DFT results

interstitial oxygen near the interface between amorphous Al2O3 and the underlying amorphous InGaZnO4, 2.3 Å into the amorphous InGaZnO4 from interface 1, bonded to 2 O at charge +2, bonded to 2 Ga + 1 Zn at charge -2; HSE06 (remark: one site in one model; the glass itself may hold the carrier; includes a wider rearrangement of the stack; the defect moves or rebonds away from this site; this method missed its lab check); transition level above valence band of amorphous InGaZnO4 (+2/0): 0.91 eV; transition level below conduction band of amorphous InGaZnO4 (+2/0): 1.71 eV; transition level above valence band of amorphous Al2O3 (+2/0): 0.50 eV; transition level below conduction band of amorphous Al2O3 (+2/0): 4.94 eV
V_O near the a-SiO2/a-InGaZnO4 interface, model 2, 3.0 Å into the amorphous SiO2 from interface 2, at a site bonded to 2 Si; r2SCAN (remark: one site in one model; a metastable level in HSE06; a nearby site is lower; a lower state of another sort isn't counted; the same calculation in HSE06 missed its lab check); transition level above valence band of amorphous InGaZnO4 (+1/0): 1.18 eV